Q: What does rev-vdW-DF2 give for Al(N(CH₃)₂)2I(ads) on aluminum/scandium-terminated Al₃Sc(111) (remark: some starts fell apart, so it may be short-lived)?
A: The shortest bond from adsorbate Al to surface Al is 2.71 Å, the shortest bond from adsorbate Al to surface Sc is 2.94 Å, the shortest bond from adsorbate N to surface Sc is 2.39 Å, the shortest bond from adsorbate N to surface Al is 2.11 Å, the longest Al-N bond length within the adsorbate is 1.94 Å and the C-N bond length within the adsorbate is 1.48 Å.

Q: What does scalar-relativistic r²SCAN give for an isolated pair of neutral Mn and Sr atoms (lowest electronic state found, spin-unrestricted)?
A: The expectation value of S² (0.6 Å apart) is 0.75, the expectation value of S² (0.7 Å apart) is 0.75, the expectation value of S² (0.8 Å apart) is 0.76, the expectation value of S² (0.9 Å apart) is 0.76, the expectation value of S² (1 Å apart) is 0.75 and the expectation value of S² (1.1 Å apart) is 0.75.

Q: What does DD-PBE0 give for Cl interstitial in amorphous InGaZnO₄ (Fermi level at the conduction band minimum, against ½Cl2) (remark: a learned potential made the glass; not checked against measurements)?
A: The standard deviation over sites of the formation energy (charge -1) is 0.48 eV.

Q: What does HISS give for defect complex of an oxygen vacancy and an added hydrogen atom near the a-HfO₂/a-InGaZnO₄ heterointerface (5.7 Å into the amorphous HfO2 from interface 1) (remark: one site in one model; shallow levels aren't counted; the passivant doesn't stay bonded at the defect; includes a wider rearrangement of the stack)?
A: The stable charge across the gap of amorphous InGaZnO4 is 3 e.